{"formula": "Ca9Ge3O2", "sg": "#164", "xc": "hybrid DFT (HSE06)", "calculated band gap E_g [eV]": 0.69}
{"formula": "Cd4Te2SeS", "sg": "I-4", "xc": "hybrid DFT (HSE06)", "calculated band gap E_g [eV]": 1.54}
{"formula": "Au3RbSe2", "sg": "#164", "xc": "G0W0 with spin-orbit coupling", "calculated band gap E_g [eV]": 2.05}
{"formula": "OPSmZn", "sg": "#166", "xc": "hybrid DFT (HSE06)", "remark": "4f levels left out", "calculated band gap E_g [eV]": 2.02}